Simulation summary

| compound | space group | theory | remark | result |
|---|---|---|---|---|
| Ta2MgN4 | Cmcm | r²SCAN | - | mean electron mass 0.71 m_e |
| CuTiS3 | Pnma | HSE | - | computed band gap 0.00 eV |
| Ga4Ni2CoCa | R-3m | r²SCAN | - | log moment slope with log volume 0.63; hydrostatic bulk modulus 85.8 GPa |
| SnInCa2 | P4/mmm | r²SCAN | - | states at the Fermi level per eV per atom of its element (Ca 3d) 0.22; states at the Fermi level per eV per atom of its element (In 5s) 0.076; states at the Fermi level per eV per atom of its element (In 5p) 0.42; states at the Fermi level per eV per atom of its element (Sn 5s) 0.033; states at the Fermi level per eV per atom of its element (Sn 5p) 0.22 |
| La4KTe5 | Immm | r2SCAN+rVV10 | - | interband ε2 (3 eV) 2.7; interband ε2 (5 eV) 8.3 |
| Sn5Y8Sb | I-4 | r²SCAN | - | magnetisation 0.025 T; spin polarisation at Fermi level 65 % |
| Ga3Ir2Sc3 | P-62m | r²SCAN | metallic, and in good metals electrons carry most of the heat | bulk over shear modulus 3.22; longitudinal sound speed 4.20 km/s; transverse sound speed 1.97 km/s; mean sound speed 2.21 km/s; Debye temperature 252 K; minimum lattice thermal conductivity 0.66 W/(m K) |
| TiRb2SeS2 | P-1 | r2SCAN+rVV10 | - | energy above hull 41 meV/atom; cohesive energy 4.12 eV/atom; density 3.12 g/cm³ |